{"compound": "Co", "space_group": "#225", "system": "under uniaxial tension along [100], all other stress components relaxed", "method": "r²SCAN", "remark": "past the first instability in PBEsol", "true tensile stress at 23.1% strain [GPa]": 30.5, "true tensile stress at 23.8% strain [GPa]": 30.9, "true tensile stress at 25% strain [GPa]": 31.9, "true tensile stress at 27.5% strain [GPa]": 33.9, "true tensile stress at 30% strain [GPa]": 35.3, "true tensile stress at 32.5% strain [GPa]": 36.2}
{"compound": "Cu", "space_group": "#225", "system": "ordered alloy with In substituting for 1 of 16 Cu atoms, Cu15In, no net charge, symmetry Im-3m, stretched along [110], other stresses zero", "method": "RPBE", "true tensile stress at 1% strain [GPa]": 1.03, "true tensile stress at 2.5% strain [GPa]": 2.13, "true tensile stress at 5% strain [GPa]": 3.30, "true tensile stress at 6.2% strain [GPa]": 3.51, "true tensile stress at 7.5% strain [GPa]": 3.43, "true tensile stress at 10% strain [GPa]": 2.83}